DFT results

crystal & symmetry & method & result \\
\hline
tetragonal CuZr₄Ge & P4/mcc & r2SCAN & quadrupole coupling size (Cu) 17.1 MHz; highest NQR line (Cu) 8.56 MHz; field gradient Vzz (Ge) 13.7 ×10²¹ V/m²; field gradient's asymmetry (Ge) 0.00; quadrupole coupling size (Ge) 64.7 MHz; highest NQR line (Ge) 10.8 MHz \\
orthorhombic AlNi₂Sc₂ & Immm & r2SCAN & quadrupole coupling size (Ni) 20.4 MHz; highest NQR line (Ni) 10.2 MHz; field gradient Vzz (Al) 3.25 ×10²¹ V/m²; field gradient's asymmetry (Al) 0.48; quadrupole coupling size (Al) 11.5 MHz; highest NQR line (Al) 3.31 MHz \\
tetragonal Al₂ZnAu₂CuSc₂ & P4̄m2 & r2SCAN & quadrupole coupling size (Cu) 1.04 MHz; highest NQR line (Cu) 0.522 MHz; field gradient Vzz (Zn) 0.17 ×10²¹ V/m²; field gradient's asymmetry (Zn) 0.00; quadrupole coupling size (Zn) 0.490 MHz; highest NQR line (Zn) 0.147 MHz \\
tetragonal V₂TaZrGe₂ & P4mm & r2SCAN & quadrupole coupling size (Ta) 1162 MHz; highest NQR line (Ta) 249 MHz; field gradient Vzz (V) 1.05 ×10²¹ V/m²; field gradient's asymmetry (V) 0.14; quadrupole coupling size (V) 1.31 MHz; highest NQR line (V) 0.281 MHz \\
monoclinic RhNiCaO₄ & C2/c & r²SCAN+U & quadrupole coupling size (Ni) 24.1 MHz; highest NQR line (Ni) 13.1 MHz; field gradient Vzz (Rh) -11.6 ×10²¹ V/m²; field gradient's asymmetry (Rh) 0.30 \\
hexagonal AlTi₄MgN₂ & P6̄m2 & r2SCAN & quadrupole coupling size (Al) 15.1 MHz; highest NQR line (Al) 4.52 MHz; field gradient Vzz (N) 0.08 ×10²¹ V/m²; field gradient's asymmetry (N) 0.00; quadrupole coupling size (N) 0.040 MHz; highest NQR line (N) 0.030 MHz \\
hexagonal MnTaB₄ & P6/mmm & r2SCAN & quadrupole coupling size (Mn) 16.1 MHz; highest NQR line (Mn) 4.83 MHz; field gradient Vzz (B) 0.64 ×10²¹ V/m²; field gradient's asymmetry (B) 0.00; quadrupole coupling size (B) 0.631 MHz; highest NQR line (B) 0.315 MHz \\
orthorhombic AlFe₂La & Pmma & r2SCAN & quadrupole coupling size (Al) 3.83 MHz; highest NQR line (Al) 1.11 MHz \\
monoclinic RbBa₂N₁₅ & P2/c & r2SCAN & quadrupole coupling size (Ba) 18.4 MHz; highest NQR line (Ba) 10.6 MHz \\
hexagonal Co₃MnSc₂ & P6₃/mmc & r2SCAN & quadrupole coupling size (Mn) 44.7 MHz; highest NQR line (Mn) 13.4 MHz; field gradient Vzz (Co) 2.60 ×10²¹ V/m²; field gradient's asymmetry (Co) 0.55; quadrupole coupling size (Co) 26.4 MHz; highest NQR line (Co) 5.49 MHz \\
cubic Ni₂Mn₃Si & Fd3̄m & r2SCAN & quadrupole coupling size (Ni) 11.1 MHz; highest NQR line (Ni) 5.54 MHz; field gradient Vzz (Si) -3.61 ×10²¹ V/m²; field gradient's asymmetry (Si) 0.21 \\
monoclinic BiLiI₄ & P2/m & r²SCAN+rVV10 & quadrupole coupling size (Bi) 221 MHz; highest NQR line (Bi) 36.8 MHz \\
tetragonal InRh₅Sr₂B₂ & P4/mbm & r2SCAN & quadrupole coupling size (In) 163 MHz; highest NQR line (In) 27.2 MHz; field gradient Vzz (B) 0.35 ×10²¹ V/m²; field gradient's asymmetry (B) 0.50; quadrupole coupling size (B) 0.342 MHz; highest NQR line (B) 0.178 MHz \\
monoclinic TaInNiSe₃ & P2₁/m & r2SCAN & quadrupole coupling size (In) 73.5 MHz; highest NQR line (In) 11.5 MHz; field gradient Vzz (Ta) -10.2 ×10²¹ V/m²; field gradient's asymmetry (Ta) 0.57; quadrupole coupling size (Ta) 785 MHz; highest NQR line (Ta) 162 MHz \\
hexagonal Sn₂MnZr₃Hf₃ & P6̄2m & r2SCAN & quadrupole coupling size (Zr) 8.10 MHz; highest NQR line (Zr) 2.24 MHz; field gradient Vzz (Mn) 4.92 ×10²¹ V/m²; field gradient's asymmetry (Mn) 0.00; quadrupole coupling size (Mn) 39.2 MHz; highest NQR line (Mn) 11.8 MHz \\
Rb3Cu2ZnF9 & C2 & r²SCAN+U & quadrupole coupling size (Zn) 2.40 MHz; highest NQR line (Zn) 0.675 MHz \\
monoclinic VZn₂IO₇ & Pc & r2SCAN & quadrupole coupling size (I) 904 MHz; highest NQR line (I) 271 MHz \\
tetragonal ZnCoMn₂ & P4mm & r2SCAN & quadrupole coupling size (Zn) 3.12 MHz; highest NQR line (Zn) 0.936 MHz \\
tetragonal GaSc₅Ge₂ & I4/mcm & r2SCAN & quadrupole coupling size (Ge) 32.1 MHz; highest NQR line (Ge) 5.23 MHz \\
CrTiVTe4 & Cm & r2SCAN & quadrupole coupling size (Ti) 16.7 MHz; highest NQR line (Ti) 3.45 MHz; field gradient Vzz (V) -0.89 ×10²¹ V/m²; field gradient's asymmetry (V) 0.53; quadrupole coupling size (V) 1.12 MHz; highest NQR line (V) 0.233 MHz \\
orthorhombic CrAlMgO₄ & Imma & r²SCAN+U & quadrupole coupling size (Al) 2.43 MHz; highest NQR line (Al) 0.657 MHz; field gradient Vzz (Cr) -1.36 ×10²¹ V/m²; field gradient's asymmetry (Cr) 0.93; quadrupole coupling size (Cr) 4.95 MHz; highest NQR line (Cr) 2.81 MHz \\
tetragonal TaLi₂NaO₄ & I4̄2m & r2SCAN & quadrupole coupling size (Li) 0.237 MHz; highest NQR line (Li) 0.119 MHz; field gradient Vzz (Ta) 8.17 ×10²¹ V/m²; field gradient's asymmetry (Ta) 0.00; quadrupole coupling size (Ta) 626 MHz; highest NQR line (Ta) 134 MHz \\
orthorhombic Ga₂ZnMg₃Y₂Gd & Amm2 & r2SCAN & quadrupole coupling size (Ga) 18.2 MHz; highest NQR line (Ga) 9.10 MHz \\
tetragonal ZnPd₂Sc & I4/mmm & r2SCAN & quadrupole coupling size (Pd) 50.9 MHz; highest NQR line (Pd) 15.3 MHz; field gradient Vzz (Zn) -2.74 ×10²¹ V/m²; field gradient's asymmetry (Zn) 0.00; quadrupole coupling size (Zn) 8.08 MHz; highest NQR line (Zn) 2.42 MHz \\
Zr3PtAu2Al3 & P-62m & r2SCAN & quadrupole coupling size (Al) 2.72 MHz; highest NQR line (Al) 0.788 MHz \\
tetragonal ordered CaGa₃.₅Al₀.₅ & P4̄m2 & r2SCAN & quadrupole coupling size (Al) 6.65 MHz; highest NQR line (Al) 1.99 MHz \\
orthorhombic CoNbZr & Fmmm & r2SCAN & quadrupole coupling size (Nb) 35.6 MHz; highest NQR line (Nb) 5.94 MHz; field gradient Vzz (Co) 1.61 ×10²¹ V/m²; field gradient's asymmetry (Co) 0.49; quadrupole coupling size (Co) 16.4 MHz; highest NQR line (Co) 3.42 MHz \\
tetragonal In₂CuNiLa & P4/nmm & r2SCAN & quadrupole coupling size (Ni) 0.609 MHz; highest NQR line (Ni) 0.305 MHz; field gradient Vzz (Cu) 1.12 ×10²¹ V/m²; field gradient's asymmetry (Cu) 0.00; quadrupole coupling size (Cu) 5.95 MHz; highest NQR line (Cu) 2.97 MHz \\
tetragonal Os₂SrRb₂O₇ & I4/mmm & r2SCAN & quadrupole coupling size (Sr) 5.04 MHz; highest NQR line (Sr) 0.840 MHz \\
monoclinic Sn₄GaMg & P2₁/c & r2SCAN & quadrupole coupling size (Ga) 12.6 MHz; highest NQR line (Ga) 7.20 MHz \\
monoclinic RuInI₆ & C2 & r²SCAN+rVV10 & quadrupole coupling size (Ru) 180 MHz; highest NQR line (Ru) 54.1 MHz \\
trigonal VCrInCl₆ & P312 & r²SCAN+U+rVV10 & quadrupole coupling size (Cr) 0.978 MHz; highest NQR line (Cr) 0.489 MHz; field gradient Vzz (V) 0.57 ×10²¹ V/m²; field gradient's asymmetry (V) 0.00; quadrupole coupling size (V) 0.720 MHz; highest NQR line (V) 0.154 MHz \\